Formula  Space group  System  Method  Result
CuSbS2  Pnma  (100) surface, 15.0 Å film  PBEsol  surface energy 0.47 J/m²
(001)-oriented W2MoSi6 surface  C222  13.2 Å film  HSE03  calculated band gap 0.00 eV